Calculated properties

- ordered In0.25Ga0.75P0.25As0.75 (space group Pmm2), neutral gallium vacancy defect (next to 4 As), 32-atom cell, from the pure elements: r2SCAN+D4 formation energy 3.86 eV